Task: estimate the transition-state theory on r2SCAN+rVV10 (no better than guessing on published processes) result for the initial uptake of tris(acetylacetonato)ruthenium with no inhibitor on amorphous MoO3 with 4.1 OH per nm² (a model of molybdenum's native oxide) versus amorphous Si3N4 with 4.3 NH2 and 4.3 NH per nm² (precursor at 10 Pa) (remark: this method missed its lab check on sticking probabilities; first steps on ideal surfaces, not a film's selectivity; one patch of a glass that a learned potential made; the slab has a lower form; this approach missed its lab check on selectivity; uptake on oxidised Mo is rough).
Answer: base-10 logarithm of the oxidized-Mo-to-Si3N4 uptake rate ratio at 150 °C 14.2 and base-10 logarithm of the oxidized-Mo-to-Si3N4 uptake rate ratio at 350 °C 8.2